With DFT (r2SCAN), we obtain for Rh₆PdPt (P4/mmm) a small-sphere absorption in water over the 400–700 nm range of 6.8 μm²/μm³ and a small-sphere absorption in water over the 700–1350 nm range of 1.4 μm²/μm³.
Calculations on CuZn₂Ga₆ (R3) with DFT (r2SCAN) yield a small-sphere absorption in water over the 400–700 nm range of 4.7 μm²/μm³ and a small-sphere absorption in water over the 700–1350 nm range of 1.1 μm²/μm³.
Calculations on Ca₃Pt₂Ge₃ (Cmcm) with DFT (r2SCAN) yield a small-sphere absorption in water over the 400–700 nm range of 18 μm²/μm³ and a small-sphere absorption in water over the 700–1350 nm range of 8.8 μm²/μm³.
With DFT (r2SCAN), we obtain for Zr₄IrPt (P4/mcc) a small-sphere absorption in water over the 400–700 nm range of 15 μm²/μm³ and a small-sphere absorption in water over the 700–1350 nm range of 4.4 μm²/μm³.
Calculations on dhcp palladium (P6₃/mmc) with DFT (r2SCAN) yield a small-sphere absorption in water over the 400–700 nm range of 14 μm²/μm³ and a small-sphere absorption in water over the 700–1350 nm range of 3.1 μm²/μm³.
With DFT (r2SCAN), we obtain for CuSe (P63mc) a small-sphere absorption in water over the 400–700 nm range of 52 μm²/μm³ and a small-sphere absorption in water over the 700–1350 nm range of 5.4 μm²/μm³.
Calculations on Sr₂Cu₂In (C2/c) with DFT (r2SCAN) yield a small-sphere absorption in water over the 400–700 nm range of 33 μm²/μm³ and a small-sphere absorption in water over the 700–1350 nm range of 5.0 μm²/μm³.
Calculations on Y6Ni2Pd (Immm) with DFT (r2SCAN) yield a small-sphere absorption in water over the 400–700 nm range of 19 μm²/μm³ and a small-sphere absorption in water over the 700–1350 nm range of 5.3 μm²/μm³.